Crystal; Symmetry; System; Method; Remark; Result
Zr3Mo3Si2; R32; Zn dopant on a Si site (Zn_Si), biaxially strained by -2% in the (0001) plane ({111} in cubic notation), 25% replaced by zinc; LDA; -; density of states N(E) averaged over approximately EF ± 0.4 eV 0.979 states/eV per atom
PdSn4; Ccce; -; r2SCAN; -; "density of states N(E) averaged over approximately EF ± 0.4 eV 0.366 states/eV per atom; highest Gamma-point phonon wavenumber of the calculated cell 156.6 cm⁻¹"
In3PSb2; P3m1; -; PBE+D3(BJ); -; density of states N(E) averaged over approximately EF ± 0.4 eV 0.070 states/eV per atom
ZrTi3Si8; C222; neutral vacancy on the Si sublattice (V_Si) (site 1 of 3), periodic cell with 24 atoms; LDA; -; density of states N(E) averaged over approximately EF ± 0.4 eV 0.497 states/eV per atom
Ti2SiGe; P-6m2; As dopant on a Ge site (As_Ge), 25% As-doped; PBEsol; doubtful: the average over energy may be far from the value at the Fermi level itself, and can even change the other way; density of states N(E) averaged over approximately EF ± 0.4 eV 0.627 states/eV per atom
TiTaMo2Si8; C222; -; LAK; -; density of states N(E) averaged over approximately EF ± 0.4 eV 0.325 states/eV per atom
SbBN2; P3m1; Se dopant on a N site (Se_N) (site 2 of 4), 6.25% Se-doped; LDA; -; density of states N(E) averaged over approximately EF ± 0.4 eV 0.196 states/eV per atom
Pt2Ni6GeSi7; Pm; Al substituting for Ni (site 6 of 6), 16.7% Al; PBE; -; density of states N(E) averaged over approximately EF ± 0.4 eV 0.357 states/eV per atom
NdBi2O4Br; P4/mmm; Pb dopant on a Bi site (Pb_Bi), 1 out of 8; PBEsol; -; "density of states N(E) averaged over approximately EF ± 0.4 eV 0.608 states/eV per atom; spin polarisation of the electronic states near the Fermi level 99.51 %; net μ_spin per cell 10.99 μB; largest local magnetic moment (spin contribution) 2.652 μB"
Pt2AgZn; Pmmm; Mg dopant on an Ag site (Mg_Ag), +1% biaxial strain in the (100) plane ({100} in the parent tetragonal cell), 1/8 doping; PBEsol; -; density of states N(E) averaged over approximately EF ± 0.4 eV 0.357 states/eV per atom
TaNbCN; P3m1; neutral C self-interstitial (C_i), periodic cell with 36 atoms; PBEsol; -; density of states N(E) averaged over approximately EF ± 0.4 eV 0.365 states/eV per atom
PtTe; R-3m; Ga substituting for Pt, 1 in 14; PBE; -; density of states N(E) averaged over approximately EF ± 0.4 eV 0.465 states/eV per atom